DFT results

Calculations on an added oxygen atom in amorphous Ta₅₀C₂₅N₂₅ (mean over cells) with r2SCAN on a learned potential's geometries (remark: a learned potential made the glass; too high, as those sites weren't relaxed in DFT) yield a median energy of its other sites above the most stable of 2.93 eV. Calculations on an added hydrogen atom in amorphous Ti₃₅Si₂₂N₄₃ (mean over cells) with r2SCAN on a learned potential's geometries (remark: a learned potential made the glass; too high, as those sites weren't relaxed in DFT) yield a median energy of its other sites above the most stable of 1.27 eV. Calculations on an extra F atom in amorphous TiN (mean over cells) with r2SCAN on a learned potential's geometries (remark: a learned potential made the glass; too high, as those sites weren't relaxed in DFT) yield a median energy of its other sites above the most stable of 2.23 eV. Calculations on an added oxygen atom in amorphous Ti₄₂Si₈N₅₀ (mean over cells) with r2SCAN on a learned potential's geometries (remark: a learned potential made the glass; too high, as those sites weren't relaxed in DFT) yield a median energy of its other sites above the most stable of 3.67 eV.